| Formula | Case | Functional | Remark | Activation barrier relative to the adsorbed reactants [eV] | Barrier height relative to the separated reactants [eV] | Ea (reverse) [eV] |
|---|---|---|---|---|---|---|
| hydroxylated (101) face of α-cristobalite (SiO2) bearing 4.9 Q³ silanols per nm² | etch step (*O)3SiF + HF(g) → (*O)2SiF2 + *OH (HF breaking the Si-O back bond; biaxially strained by -4%), simulation cell of 1.50 nm² | r²SCAN+rVV10 | this method missed its lab check on barriers | 1.62 | 0.91 | 0.77 |